Computed values

DFT-r2SCAN gives N on O's site near the interface of amorphous HfO2 on amorphous InGa3Zn2O8 (2.3 Å into the amorphous InGa3Zn2O8 from interface 1) (remark: one site in one model; a metastable level in HSE06; the glass itself may hold the carrier; includes a wider rearrangement of the stack; its depth differs with its charge; the same calculation in HSE06 missed its lab check) a transition level above valence band of amorphous InGa3Zn2O8 (+4/+3) of 1.49 eV. HISS predicts that defect complex of N_O and H near the interface of amorphous Al2O3 on amorphous InGa3Zn2O8 (6.3 Å into the amorphous InGa3Zn2O8 from interface 1) (remark: one site in one model; the glass itself may hold the carrier; the passivant doesn't stay bonded at the defect; includes a wider rearrangement of the stack; an unsure charge correction; the same calculation in HSE06 missed its lab check) has a transition level above valence band of amorphous InGa3Zn2O8 (+5/+4) of 3.24 eV, a transition level above valence band of amorphous InGa3Zn2O8 (+5/0) of 3.25 eV and a transition level above valence band of amorphous InGa3Zn2O8 (+4/0) of 3.25 eV.